First-principles data

Crystal, Space group, Case, Method, Average Nb 3d5/2 binding energy (core-hole method) [eV], Range of Nb 3d5/2 core-level binding energies across sites [eV]
rhombohedral Fe5Nb2Zr, R3m, element: Nb, "r2SCAN, with a core hole", 202.88, 0.61